First-principles data

At the r²SCAN level, Ca$_{14}$PbGe$_{17}$O$_{48}$ in No. 1 shows a net moment of 0.00 μB per atom.
At the r²SCAN level, the (010) facet of Zn$_{12}$AuHf$_{11}$O$_{36}$ in No. 1 (remark: may be polar) shows a surface energy of 1.46 J/m².
At the r²SCAN level, the (0001) facet of BaAlGe in No. 187 shows a surface energy of 0.81 J/m².
According to r²SCAN+rVV10, Zn$_3$AsTe$_2$ in No. 61 has a shear modulus of 27 GPa and a Young's modulus of 70 GPa.
At the G0W0@r²SCAN, with the vacuum from r²SCAN level, the (0001) facet of Ca$_4$Ta$_2$O$_9$ in No. 165 shows an electron affinity by G0W0 at the most stable face of -1.79 eV and an ionisation energy by G0W0 at the most stable face of 5.25 eV.
At the r²SCAN+D4 level, the (100) surface of Nb3Te2Br4 in C2/m shows an ionization potential of 4.84 eV.
At the r²SCAN level, Sc$_6$Ta$_2$C$_7$ in No. 225 (remark: the magnetic order is undecided) shows a largest atomic moment of 0.03 μB, a magnetisation of 0.06 T and a size of the spin polarisation at Fermi level of 49 %.
At the PBE0 level, Ba$_{23}$Sr$_6$CuO$_{30}$ in No. 1 shows a volume of 20.1 Å³ per atom.